Simulation summary

Formula, Space group, Functional, Result
Sc2Ti4GeO13, #8, DFT (r2SCAN), mass density 3.98 g/cm3; energy above the lowest-energy combination of other phases 35 meV/atom; E_coh 6.59 eV atom⁻¹
Ni3Pt2Ag2, R-3m, r2SCAN+rVV10, mass density 13.48 g/cm3; energy above the lowest-energy combination of other phases 122 meV/atom; E_coh 4.72 eV atom⁻¹; DOS at EF 0.76 per eV per atom
Cs3Li2GeAs3, #12, rev-vdW-DF2, mass density 4.48 g/cm3; energy above the lowest-energy combination of other phases -7 meV/atom
SrCo7F16, Fm-3m, r2SCAN+U, mass density 5.08 g/cm3; energy above the lowest-energy combination of other phases 79 meV/atom